Calculated properties

| Compound | Space group | Case | Method | Remark | Isotropic component of the aluminum-27 hyperfine interaction [MHz] | ²⁷Al dipolar hyperfine coupling b (A_∥ = a_iso + 2b) [MHz] |
|---|---|---|---|---|---|---|
| wurtzite AlN | P63mc | C on N's site next to Ca on Al's site, charge +1, spin 1/2, about Cs symmetry, nucleus: Al with 4 N at 1.85 to 1.91 Å, 1.91 Å from the atom with the most spin, mean of 2 alike | DD-PBE0 on HSE06 geometries | this charge is never the stable one; the isotropic part lacks core polarization | -28.0 | 0.93 |
| alpha-Al2O3 | R-3c | Ga on Al's site next to N on O's site, charge +2, spin 1/2, about C1 symmetry, nucleus: Al with 6 O at 1.84 to 2.04 Å, 2.88 Å from the atom with the most spin | r2SCAN on HSE06 geometries | the isotropic part lacks core polarization | 15.3 | 2.16 |